{"formula": "Si(100)-(2×1) slab fully H-capped at the dimers, one H per dimer atom", "case": "etch step (*Si)2(*SiH)Si(OH) + HF(g) → (*Si)2SiF(OH) + *SiH2 (HF breaking the Si-Si dimer bond), surface unit cell of 1.18 nm²", "xc": "ωB97M-V//r2SCAN+rVV10 with a CCSD(T) cluster correction", "remark": "not checked against measurements", "initial-state adsorption energy E_ads (negative values indicate binding) [eV]": -0.50, "energy of the product relative to the separated reactants [eV]": -1.58}
{"formula": "α-cristobalite SiO2(101) with 4.9 single silanols per nm²", "case": "reaction O-SiMe3* + AlCl3 → O-AlCl2* + SiMe3Cl (inhibitor's displacement; following O-H* + SiMe3(NMe2) → O-SiMe3* + HNMe2; the grafted Si is bonded to one O of the surface), 1.63 nm² cell", "xc": "r2SCAN+rVV10", "remark": "not checked against measurements", "binding energy before reaction (negative if bound) [eV]": -1.66, "energy of the separated products relative to the separated reactants, at the best site found [eV]": -0.97}